Simulation summary

Compound; System; Functional; Remark; Lattice thermal conductivity at 300 K (1e17 defects/cm³) [W/(m K)]; Lattice thermal conductivity at 300 K (1e18 defects/cm³) [W/(m K)]; Lattice thermal conductivity at 300 K (1e19 defects/cm³) [W/(m K)]; Lattice thermal conductivity at 300 K (1e20 defects/cm³) [W/(m K)]; Lattice thermal conductivity at 300 K (1e21 defects/cm³) [W/(m K)]
zinc-blende SiC; Ti atom occupying a Si lattice site (TiSi), neutral; r²SCAN + T-matrix and Boltzmann transport; "this method missed its lab check; may not be converged in the phonon mesh"; 504; 495; 436; 282; 134